We ran CCSD(T)//ωB97X-D3(BJ) on the Se(SiH3) + H⁺ + 2e⁻ channel in the electron ionization of gas-phase SeH(SiH3) (remark: not checked against measurements) and found that its thermochemical threshold at 0 K is 16.87 eV.